Calculated properties

DD-PBE0 on HSE06 geometries run on monoclinic HfO2, Ti incorporated on the Hf sublattice paired with N incorporated on the O sublattice, charge +2, spin 1/2, on the O site with 3 Hf at a mean 2.08 Å, about C1 symmetry, nucleus: Hf with 6 O at 2.04 to 2.23 Å and 1 N at 2.34 Å, 2.34 Å from the atom with the most spin finished: site spin magnetisation (Voronoi-cell integration) = -0.004 electrons
optB88-vdW//rev-vdW-DF2 run on HCO adsorbed on a Ru(0001) slab already carrying 1.3 chd per nm², 1.59 nm² cell, chd: 1,3-cyclohexadiene (remark: the same calculation in rev-vdW-DF2 missed its lab check on clean surfaces; an adsorbed state may be short-lived; the search may have missed a lower arrangement of the layer) finished: formation energy relative to CH4(g), H2O(g) and H2(g) = 1.07 eV